Computed values

LAK predicts that SrCaY4O8 in #216 has a formation energy of -3.68 eV per atom.

SevenNet-0 (machine-learned potential) predicts that RbAgPtF6 in #149 has a formation energy of -1.67 eV per atom.

r2SCAN predicts that Zr2Ta2MoC5 in #44 has a formation energy of -0.71 eV per atom.

PBEsol gives BeAg2SnTe4 in #82 a formation energy of -0.15 eV per atom.

PBEsol predicts that 6H-perovskite NaBa3Ru2O9 (remark: not the ground state) has a formation energy of -1.94 eV per atom.

LDA gives layered perovskite Sr2RuO4 a formation energy of -2.48 eV per atom.

PBEsol gives L12 Fe3Ni a formation energy of 0.06 eV per atom.

r2SCAN predicts that MoRu2Co in P-6m2 has a formation energy of 0.16 eV per atom.